DFT results

| Crystal | Case | Theory | Remark | Barrier for the same area of wall without the defect [eV] |
|---|---|---|---|---|
| Nb substituting for Ti at the 180° domain wall on (100) in tetragonal PbTiO₃ | under SrTiO₃ epitaxial constraint on a and b, charge state +1, defect at (0.5, 0.5, 0.5) in paraelectric-cell coordinates, wall area per defect 65 Å², wall advancing as a flat plane | r²SCAN on r²SCAN+rVV10 geometries | not checked against measurements | 0.331 |
| Y substituting for Zr at the 180° domain wall on (100) in ferroelectric orthorhombic (Pca2_1) ZrO₂ | tetragonal mode preserved across the wall, polar layers in registry, charge state -1, defect at (0, 0, 0) in the nonpolar parent cell, one defect per 51 Å² of wall, wall motion with O remaining inside its cation tetrahedron | r²SCAN+rVV10 | not checked against measurements; depends on the cell's width | 0.171 |
| V_Ga–O_N complex at the 180° (10-10) domain wall in wurtzite GaN | zigzag inversion domain wall IDB*, charge -2, defect on sites (0.333, 0.667, 0) and (-0.333, 0.333, 0) of the non-polar prototype cell, one defect in every 99 Å² of wall plane, wall held planar throughout its motion | LDA on r²SCAN+rVV10 geometries | not checked against measurements | 3.459 |
| a vacancy of Al paired with O in place of N at the 180° domain wall on (11-20) in wurtzite AlN | the armchair inversion boundary, charge -2, defect at (0.333, 0.667, 0) and (-0.333, 0.333, 0) of the non-polar parent's cell, one defect per 107 Å² of wall, wall moving held flat | LDA on r²SCAN+rVV10 geometries | not checked against measurements | 1.946 |
| Ge substituting for Zr at the 180° domain wall on (010) in ferroelectric orthorhombic (Pca2_1) ZrO₂ | tetragonal mode preserved across the wall, polar layers in registry, charge state 0, defect at (0, 0, 0) in the nonpolar parent cell, one defect per 54 Å² of wall, wall motion with O remaining inside its cation tetrahedron | HSE06 on r²SCAN+rVV10 geometries | not checked against measurements | 0.041 |
| Pb vacancy at the 180° domain wall on (100) in tetragonal PbTiO₃ | under SrTiO₃ epitaxial constraint on a and b, charge state -2, defect at (0, 0, 0) in paraelectric-cell coordinates, wall area per defect 65 Å², wall advancing as a flat plane | PBEsol on r²SCAN+rVV10 geometries | not checked against measurements | 0.317 |
| Ge dopant on the Ga sublattice at the (10-10)-plane 180° domain wall in wurtzite GaN | zigzag-type IDB*, defect charge state +1, defect coverage of one per 99 Å² of wall, planar wall displacement | HSE06 on r²SCAN+rVV10 geometries | not checked against measurements | 3.425 |
| Ca in place of Al at the 180° domain wall on (10-10) in wurtzite AlN | the zigzag inversion boundary IDB*, charge -1, one defect per 93 Å² of wall, wall moving held flat | r²SCAN+rVV10 | not checked against measurements | 3.109 |
| Mn dopant on the Al sublattice at the (10-10)-plane 180° domain wall in wurtzite AlN | zigzag-type IDB*, defect charge state -1, defect coverage of one per 93 Å² of wall, planar wall displacement | r²SCAN+rVV10 | not checked against measurements | 3.109 |
| B substituting for Hf at the 180° domain wall on (010) in ferroelectric orthorhombic (Pca2_1) Hf₀.₅Zr₀.₅O₂ | Pbca-type DW (tetragonal-mode reversal, no polar-layer shift), alternating (001) cation planes, charge state -1, defect site (0, 0, 0) of the nonpolar parent, 53 Å² of DW per defect, DW migration with O crossing the cation plane | HSE06 on r²SCAN+rVV10 geometries | not checked against measurements | 0.849 |
| Y substituting for Hf at the 180° domain wall on (100) in ferroelectric orthorhombic (Pca2_1) HfO₂ | tetragonal mode preserved across the wall, polar layers in registry, charge state -1, defect at (0, 0, 0) in the nonpolar parent cell, one defect per 51 Å² of wall, wall motion with O remaining inside its cation tetrahedron | r²SCAN+rVV10 | not checked against measurements; depends on the cell's width | 0.308 |
| La substituting for Hf at the 180° domain wall on (100) in ferroelectric orthorhombic (Pca2_1) Hf₀.₅Zr₀.₅O₂ | with the tetragonal pattern reversed and the polar layers in register, cations ordered in planes that alternate along c, charge -1, defect at (0, 0, 0) of the non-polar parent's cell, one defect per 51 Å² of wall, wall moving with oxygen crossing the cation plane | PBEsol on r²SCAN+rVV10 geometries | not checked against measurements | 0.116 |
| Si dopant on the Al sublattice at the (10-10)-plane 180° domain wall in wurtzite AlN | IDB* in the zigzag orientation, +2% equibiaxial strain transverse to the polarization, +1 charge state, 93 Å² of boundary per defect, propagation restricted to a planar wall | PBEsol on r²SCAN+rVV10 geometries | not checked against measurements | 2.288 |
| vacancy of O at the 180° domain wall on (11-20) in R3c LiNbO3 | wall of Y type, charge +2, defect at (0.875, 0.25, 0.625) in the non-polar parent phase's rhombohedral cell, coverage of one defect per 82 Å² of wall | r²SCAN+rVV10 | not checked against measurements | 0.212 |
| Al_Hf + V_O complex at the (010)-plane 180° domain wall in Pca2₁ orthorhombic Hf₀.₅Zr₀.₅O₂ | tetragonal distortion pattern retained, polar layers in registry, alternating cation planes along [001], q = +1, defect pair at fractional coordinates (0, 0, 0) and (0.25, -0.25, 0.25) of the nonpolar parent, 3-coordinate O site, 53 Å² of wall per pair, wall migration without oxygen leaving its cation tetrahedron | PBEsol on r²SCAN+rVV10 geometries | not checked against measurements | 0.127 |
| Be dopant on the Ga sublattice at the (10-10)-plane 180° domain wall in wurtzite GaN | zigzag-type IDB*, defect charge state -1, defect coverage of one per 99 Å² of wall, planar wall displacement | PBEsol on r²SCAN+rVV10 geometries | not checked against measurements | 3.305 |